{"compound": "(0001) surface of β-Si3N4 with NH2 and NH coverages of 6.0 and 6.0 nm⁻²", "system": "Si atom (in C4H13N2Si; bonded to H and 2 N, and to N of the surface) of the adsorbed product of the step N-SiH2(NEt2)* + NH2 → N-SiH(NH2)(NEt2)* + H (earlier: SiH2(NEt2)2 binds at N-H and loses NEt2 as HNEt2), coverage = 0.67/nm2", "method": "HSE06 ΔSCF on r²SCAN+rVV10 geometries", "remark": "not checked against measurements; the product may have lower forms", "Si 2p3/2 chemical shift relative to Si bonded to 2 H and 2 N in gaseous bis(diethylamino)silane [eV]": -1.03}
{"compound": "a-HfO2 (6.7 OH/nm²)", "system": "Si atom (in SiH3; bonded to 3 H, and to O of the surface) of reacted SiH3Cl (split into SiH3 (on O) and Cl (on Hf)), coverage = 0.84/nm2", "method": "HSE06 ΔSCF on r²SCAN+rVV10 geometries", "remark": "not checked against measurements; one small patch, and a learned potential made the glass; other products may be lower", "shift in Si 2p3/2 binding energy from that of Si bonded to 3 H and Cl in SiH3Cl vapor [eV]": -2.16}
{"compound": "bare TiN(100)", "system": "Si atom (bonded to 2 H, and to N of the surface) of intact adsorbed SiH2, coverage 0.86 per nm²", "method": "PBEsol ΔSCF on r²SCAN+rVV10 geometries", "remark": "not checked against measurements", "XPS chemical shift of Si 2p3/2 vs. Si bonded to 2 H in SiH2(g) (adsorbate-free surface work function added) [eV]": -4.98}
{"compound": "Ir(111), with a quarter layer of O in fcc hollows (2×2)", "system": "Si atom (bonded to 3 H and N) of intact adsorbed SiH3(NMe2), coverage 0.98 per nm²", "method": "PBEsol ΔSCF on r²SCAN+rVV10 geometries", "remark": "not checked against measurements; at best metastable, as a reacted form is lower", "core-level Si 2p3/2 binding-energy shift (relative to Si bonded to 3 H and N in gaseous SiH3(NMe2), after adding the adsorbate-free surface's work function) [eV]": -0.38}
{"compound": "dried amorphous SiO2 surface with strained, exposed Si and a free OH density of 1.4 nm⁻²", "system": "Si atom (bonded to H and 3 N) of intact adsorbed SiH(NMe2)3, coverage = 0.69/nm2", "method": "HSE06 ΔSCF on r²SCAN+rVV10 geometries", "remark": "not checked against measurements; one small patch, and a learned potential made the glass; the surface is metastable, as it has a lower form; at best metastable, as a reacted form is lower", "core-level Si 2p3/2 binding-energy shift relative to Si bonded to H and 3 N in gaseous SiH(NMe2)3 [eV]": 1.39}
{"compound": "hydroxylated α-Al2O3(0001) slab carrying 15.3 bridging OH groups per square nanometer of surface", "system": "Si atom (in a molecule with no bond to the surface; bonded to N and 3 C; one of 2 alike) of intact adsorbed SiMe3(NHSiMe3), coverage = 0.73/nm2", "method": "r²SCAN ΔSCF on r²SCAN+rVV10 geometries", "remark": "not checked against measurements", "Si 2p3/2 core-level shift with respect to Si with N and 3 C neighbors in free SiMe3(NHSiMe3) [eV]": -0.96, "initial-state part of the Si 2p3/2 shift (relative to Si bonded to N and 3 C in gaseous SiMe3(NHSiMe3)) [eV]": -0.24, "final-state (screening) part of the Si 2p3/2 shift (relative to Si bonded to N and 3 C in gaseous SiMe3(NHSiMe3)) [eV]": -0.72}